Calculations on Ca<sub>2</sub>GeN (Cmcm) with r2SCAN yield a mean atomic volume of 20 Å³/atom.
With r2SCAN, we obtain for RhCdTeO<sub>6</sub> (P-31c) a ⟨μ<sub>spin</sub>(Rh)⟩ including induced moments of 1 Bohr magnetons.
Calculations on PdBaTe (P6<sub>3</sub>/mmc) with r2SCAN+rVV10 yield an electron effective mass of 0.58 m_0.
With r2SCAN+rVV10, we obtain for C<sub>12</sub>H<sub>14</sub>Cl<sub>2</sub>O<sub>4</sub> (C2/c) an electron occupation of the 3p subshell per chlorine atom of 5.0 and an occupied Cl 3p band centre relative to the VBM of -3.12 eV.
Calculations on Pt<sub>4</sub>Pd<sub>2</sub>Mg<sub>2</sub>P (I4/mmm) with r2SCAN yield an ε<sub>1</sub> at 633 nm of -5.3 and an imaginary part of the dielectric function at 633 nm of 18.
With r2SCAN+rVV10, we obtain for AgTlRb<sub>2</sub>Cl<sub>6</sub> (P2<sub>1</sub>/c) a minimum thallium–chlorine bond distance d<sub>min</sub> of 2.61 Å, a minimum silver–chlorine bond distance d<sub>min</sub> of 2.65 Å and a minimum rubidium–chlorine bond distance d<sub>min</sub> of 3.29 Å.
Calculations on KBBr4 (Pmn21) with r2SCAN+rVV10 shifted to the HSE06 gap yield a static refractive index n(0) of 1.74, an ion-clamped dielectric constant of 3.03, a refractive index n (λ = 589 nm) of 1.77, a long-wavelength Δn of 0.018, a 589 nm birefringence of 0.019 and an Abbe value of 40.
Calculations on La<sub>2</sub>SiP (Cmcm) with r2SCAN+rVV10 yield a mean atomic volume of 27 Å³/atom.
Calculations on Ba2Sc2Mg15 (R-3m) with r2SCAN yield a main component V<sub>zz</sub> of the EFG tensor at Sc of 0.57 ×10²¹ V/m², a (V<sub>xx</sub> − V<sub>yy</sub>)/V<sub>zz</sub> at the Sc site of 0.00, a magnitude of C<sub>Q</sub>(Sc) of 3.03 MHz and a highest-frequency Sc NQR line of 0.650 MHz.
Calculations on InTlPo<sub>2</sub> (I4/mcm) with r2SCAN+rVV10 shifted to the HSE06 gap yield an ordinary-ray index of refraction at a wavelength of 589 nm of 4.54 and a real part of the refractive index for E ∥ c at 589 nm of 5.48.
With r2SCAN+rVV10, we obtain for C<sub>28</sub>H<sub>28</sub>N<sub>4</sub>O<sub>2</sub>S<sub>2</sub> (P-1) a main component V<sub>zz</sub> of the EFG tensor at O of 16.8 ×10²¹ V/m², a (V<sub>xx</sub> − V<sub>yy</sub>)/V<sub>zz</sub> at the O site of 0.47, a magnitude of C<sub>Q</sub>(O) of 10.4 MHz, a highest-frequency O NQR line of 3.00 MHz, a main component V<sub>zz</sub> of the EFG tensor at S of 20.4 ×10²¹ V/m² and a (V<sub>xx</sub> − V<sub>yy</sub>)/V<sub>zz</sub> at the S site of 0.77.
With r2SCAN, we obtain for GaInRh<sub>2</sub>Fe<sub>2</sub>Ti<sub>2</sub> (P-4m2) a bulk modulus B<sub>0</sub> of 160 GPa.
With HSE06, we obtain for Sm<sub>3</sub>Ce<sub>5</sub>N<sub>8</sub> (R-3m) (remark: 4f moments left out) a magnitude of the largest Ce magnetic moment within atomic spheres of 0.86 Bohr magnetons.
Calculations on AlMoMn<sub>2</sub> (Fm-3m) with r2SCAN yield an elastic constant C<sub>11</sub> of 176 GPa, an elastic constant C<sub>12</sub> of 111 GPa and an elastic constant C<sub>44</sub> of 116 GPa.
Calculations on Sn<sub>2</sub>CaBaCl<sub>8</sub> (P-1) with r2SCAN+rVV10 yield a minimum tin–chlorine bond distance d<sub>min</sub> of 2.60 Å, a minimum calcium–chlorine bond distance d<sub>min</sub> of 2.73 Å and a minimum barium–chlorine bond distance d<sub>min</sub> of 3.03 Å.
With HSE06, we obtain for La<sub>2</sub>O<sub>6</sub>Se (C2/c) a computed bandgap of 5.2 eV.
Calculations on ScLaS<sub>2</sub> (R-3m) with r2SCAN yield a small-sphere absorption in water over the 400–700 nm range of 48 μm²/μm³ and a small-sphere absorption in water over the 700–1350 nm range of 6.3 μm²/μm³.
Calculations on Mg3Pd7As4 (C2/m) with r2SCAN yield a CIE 1976 lightness of 77, a redness (a*) of 4, a b* coordinate in CIELAB colour space of 4 and a CIELAB chroma C* of 6.
Calculations on Ga<sub>2</sub>PdLaGe (Imm2) with r2SCAN yield an electron occupation of the 4p subshell per germanium atom of 2.8 and an occupied Ge 4p band centre relative to E<sub>F</sub> of -3.39 eV.
Calculations on NaLiHSiB3O8 (P21/c) with r2SCAN yield an energy above hull (E<sub>hull</sub>) of 0.0 meV per atom, an E<sub>coh</sub> of 5.91 eV atom⁻¹ and a mass density of 2.47 g/cm^3.
With r2SCAN, we obtain for Na4Li5(BO3)3 (C2/c) an electron effective mass of 0.61 m_0.
With r2SCAN+rVV10, we obtain for CuBiKCl<sub>6</sub> (C2) an electron DOS effective mass of 3.6 m_0, an effective density of states in the conduction band at 300 K of 1.7e+20 cm⁻³, a separation between the lowest conduction band and the next one of the same spin of 2.99 eV, an energy separation to the opposite-spin conduction band minimum of 3.00 eV, a valence-band hole effective mass of 7.5 m_0 and a valence-band density-of-states effective mass of 5.3 m_0.
Calculations on In<sub>3</sub>CuLa<sub>3</sub>Ge<sub>2</sub> (P-62m) with r2SCAN yield a mean Bader atomic volume of lanthanum of 23.8 Å3, a mean Bader atomic volume of copper of 18.4 Å3, a mean Bader atomic volume of indium of 25.6 Å3 and a mean Bader atomic volume of germanium of 28.4 Å3.
With r2SCAN, we obtain for Cs<sub>3</sub>Re<sub>4</sub>O<sub>16</sub>P<sub>3</sub> (P-43m) an elastic constant C<sub>11</sub> of 162 GPa, an elastic constant C<sub>12</sub> of 17.4 GPa and an elastic constant C<sub>44</sub> of 16.7 GPa.
With r2SCAN, we obtain for Zn<sub>2</sub>Au<sub>3</sub>Y (P6<sub>3</sub>/mmc) a computed band gap in the presence of spin-orbit coupling of 0.00 eV.
With r2SCAN, we obtain for LaTeF (P4/nmm) a formation enthalpy of -3.0 eV atom⁻¹.
With r2SCAN, we obtain for the 193Ir Mössbauer spectrum of SrIrGa6 (P4/mmm) an Ir Mössbauer isomer shift with respect to iridium metal of 0.29 mm/s.
Calculations on Pd<sub>6</sub>ScAs (P4/mmm) with r2SCAN yield a resistivity × MFP, worst axis of 26.8 ×10⁻¹⁶ Ω m².
Calculations on RhY<sub>4</sub>Te<sub>2</sub>Se (P2/m) with r2SCAN+rVV10 yield a N_4d(E<sub>F</sub>) of Y in states/(eV·Y atom) of 0.89, a N_4d(E<sub>F</sub>) of Rh in states/(eV·Rh atom) of 0.21, a N_5s(E<sub>F</sub>) of Te in states/(eV·Te atom) of 0.010, a N_5p(E<sub>F</sub>) of Te in states/(eV·Te atom) of 0.11 and a N_4p(E<sub>F</sub>) of Se in states/(eV·Se atom) of 0.071.
With r2SCAN, we obtain for MgPd5Al (P4/mmm) a resistivity × MFP, worst axis of 12.9 ×10⁻¹⁶ Ω m².
With r2SCAN+rVV10, we obtain for EuBiSb (Cmcm) a N_5d(E<sub>F</sub>) of Eu in states/(eV·Eu atom) of 0.21, a N_4f(E<sub>F</sub>) of Eu in states/(eV·Eu atom) of 0.45, a N_6s(E<sub>F</sub>) of Bi in states/(eV·Bi atom) of 0.034, a N_6p(E<sub>F</sub>) of Bi in states/(eV·Bi atom) of 0.34, a N_5s(E<sub>F</sub>) of Sb in states/(eV·Sb atom) of 0.014 and a N_5p(E<sub>F</sub>) of Sb in states/(eV·Sb atom) of 0.21.
With r2SCAN, we obtain for Zn<sub>2</sub>PtMgAc (Imm2) a small-sphere absorption in water over the 400–700 nm range of 23 μm²/μm³ and a small-sphere absorption in water over the 700–1350 nm range of 3.5 μm²/μm³.